DFT results

| Compound | Symmetry | Case | Functional | Result | experimental value |
|---|---|---|---|---|---|
| bct Si | I4/mmm | - | r²SCAN | lowest optical phonon at the zone centre (negative if imaginary) 156.9 cm⁻¹; mean lattice thermal conductivity at 300 K 96.42 W/(m K); lattice thermal conductivity across the c axis at 300 K 83.56 W/(m K); lattice thermal conductivity along the c axis at 300 K 122.1 W/(m K); mean lattice thermal conductivity at 300 K with a single isotope of each element 101.1 W/(m K) | Si (Fd-3m): thermal conductivity 150 W/(m K) (bulk) |
| CoAgSn$_4$ | P4/mmm, #123 | - | PBEsol | bulk modulus 76 GPa | - |
| ordered Ge$_{0.25}$Si$_{0.75}$ | P$\bar{4}$m2, #115 | (001) in-plane biaxial strain of +1.5%, no out-of-plane cell relaxation | PET-OMAD-S (machine-learned potential) | energy relative to the unstrained cell 5.275 meV/atom; mean in-plane stress, positive in tension 2.655 GPa | - |
| Al$_3$BP$_3$Sb | P3m1, #156 | - | BLYP | volume 22 Å³ per atom | - |
| InGaAl2N4 | C2/m | - | G0W0+BSE | refractive index at 589 nm with excitons 2.513 | - |
| TaCoSi | F-43m | - | SevenNet-0 (machine-learned potential) | volume 15 Å³ per atom | - |
| YRhNi | Imma, #74 | - | MS0 | density of states within about 0.2 eV of the Fermi level 0.872 states/eV per atom | - |
| HfRh$_2$Zn | Immm, #71 | - | r²SCAN | theoretical band gap 0.0 eV | - |